Computed values

crystal & symmetry & case & functional & energy of formation [eV] \\
\hline
AlNiTi₂ & P4/mmm, No. 123 & neutral hydrogen in an interstitial position, 32-atom supercell, referenced to the pure elements & GGA-PBEsol & -0.5 \\